Formula & Space group & System & Functional & Remark & Result \\
\hline
TiAl3N4 & I4/mmm & (100) surface, 8.2 Å film & HSE03 & - & calculated energy gap 0.00 eV \\
(1 0 0)-oriented Ca$_{2}$ZnN$_{2}$ surface & I4/mmm & 3.6 Å film & PBEsol & - & VBM depth below vacuum 1.93 eV \\
(1 0 0)-oriented AlAsO$_{4}$ surface & Cmmm & 12.0 Å film & r2SCAN & - & surface formation energy 2.53 J/m2 \\
CmPd$_{3}$ & - & (111) slab, about 7 Å thick, with Pb for the outermost Cm & HSE06 & doubtful & density of states within about 0.2 eV of the Fermi energy 0.329 states/eV per atom \\
Ba2YInAg2S2Se4 & C2/m & - & AM05 & - & m$_{e}$* 0.18 m₀ \\
(1 1 0)-oriented TiNiAl$_{2}$ surface & P4/mmm & 10.0 Å film & MACE-MPA-0 (machine-learned potential) & - & surface formation energy 1.65 J/m2 \\
Ni2CuAl5 & R3m & neutral Al-on-Ni antisite (6-fold site), 32-atom cell, from the pure elements & MACE-MPA-0 (machine-learned potential) & - & formation enthalpy 1.16 eV \\
AgSn$_{4}$ & C2/m & neutral Sn vacancy, 30-atom cell, Sn-rich & HSE06 & doubtful: it includes the strain energy of another functional's geometry & formation enthalpy 0.62 eV \\